{"compound": "aniline adsorbed on bare RuO2(110)", "system": "not dissociated, surface concentration 0.85E14 cm-2", "method": "rev-vdW-DF2", "d_min(N_ads-Ru_surf) [Å]": 2.20}
{"compound": "NH2 adsorbed on Ru(0001) already carrying 5.9 NH adsorbates per square nanometre", "system": "supercell area of 1.02 nm²", "method": "rev-vdW-DF2", "remark": "the layer rearranges into a lower form than its reference", "d_min(N–Ru), adsorbate N to surface Ru [Å]": 2.10, "N–H bond distance in the adsorbate [Å]": 1.02}
{"compound": "EtNH2 adsorbed on bare RuAl(110)", "system": "not dissociated, surface concentration 1.00E14 cm-2", "method": "rev-vdW-DF2", "d_min(N_ads-Ru_surf) [Å]": 2.25}